Computed values

compound  symmetry  method  intensity reflection coefficient at 450 nm [%]  intensity reflection coefficient at 550 nm [%]  intensity reflection coefficient at 633 nm [%]  intensity reflection coefficient at 650 nm [%]
SnCuPdY  F-43m  r²SCAN  38  62  64  63
Ru₂CoScC  P4/mmm  r²SCAN  50  52  51  50
MnNb₂Hf  Immm  r²SCAN  63  61  59  58
Ga₃IrTa₂  P6₃/mmc  r²SCAN  48  47  49  49